Calculated properties

| crystal | case | functional | remark | mean length of the stretching bonds [Å] | Cartesian force constant between the bond's two atoms (along the bond) [eV/Å²] | share of the named motion in the band [%] |
|---|---|---|---|---|---|---|
| α-cristobalite SiO2(101) with 4.9 single silanols per nm² | band of the C-C stretch of CH2 bonded to two C (mixed with the bend of CH bonded to two C and Ru; one mode per cell) at the reacting site after the step Ru(chd)(CO)3 → Ru(chd)(CO)2* + CO (chd = 1,3-cyclohexadiene), 1.6 nm² cell | r2SCAN+rVV10 | the product may have lower forms | 1.527 | 17.4 | 47 |